compound; case; method; remark; result
SiO2(101) surface (α-cristobalite) bearing 4.9 OH/nm² as single silanols; reaction Mo(CO)6 → Mo(CO)5* + CO (neutral ligand's displacement), 1.63 nm² supercell; transition-state theory on ωB97M-V//r²SCAN+rVV10; not checked against measurements; "log10 of the rate constant of crossing the barrier in s⁻¹ (from the adsorbed state, 300 °C) 1.3; log10 of the rate constant of crossing the barrier in s⁻¹ (from the adsorbed state, 400 °C) 3.0"
Si(110) surface with all other surface sites capped by H; reaction CH3* + H* → CH4(g) (recombinative desorption) at two bonded surface atoms (Ge-CH3 and Ge-H), 1.25 nm² supercell; transition-state theory on HSE06-D3(BJ)//r²SCAN+rVV10; r2SCAN+rVV10 missed its lab check on barriers; "log10 of the rate constant of crossing the barrier in s⁻¹ (from the start of the path, 400 °C) -5.8; log10 of the rate constant of crossing the barrier in s⁻¹ (from the start of the path, 600 °C) -1.3; log10 of the rate constant of crossing the barrier in s⁻¹ (from the start of the path, 800 °C) 1.5; log10 of the rate constant of crossing the barrier in s⁻¹ (from the start of the path, 1000 °C) 3.5"
2×1-reconstructed clean Si(001); reaction PH2C(CH3)3(g) → PHC(CH3)3* + H* (dissociative adsorption) at neighbouring atoms of two dimers in one row (bare Si and bare Si), 2.36 nm² supercell; transition-state theory on RPBE//r²SCAN+rVV10; "r2SCAN+rVV10 missed its lab check on barriers; the path was followed in a higher electronic state"; "log10 of the rate constant of crossing the barrier in s⁻¹ (from the adsorbed state, 400 °C) 10.2; log10 of the rate constant of crossing the barrier in s⁻¹ (from the adsorbed state, 600 °C) 10.9; log10 of the rate constant of crossing the barrier in s⁻¹ (from the adsorbed state, 800 °C) 11.3; log10 of the rate constant of crossing the barrier in s⁻¹ (from the adsorbed state, 1000 °C) 11.6"